Calculated properties

## HexSH adsorbed on bare β-Mo2N(001), coverage 0.69 per nm², intact
rev-vdW-DF2 results
remark: the surface is metastable, as it has a lower form; at best metastable, as a reacted form is lower in r2SCAN+rVV10
shortest bond length between an S atom of the adsorbate and an Mo atom of the surface: 2.53 angstrom

## thiophene adsorbed on bare Mo(110), coverage 0.89 per nm², intact
vdW-DF2 results
remark: at best metastable, as a reacted form is lower in r2SCAN+rVV10
shortest bond length between an S atom of the adsorbate and an Mo atom of the surface: 2.55 angstrom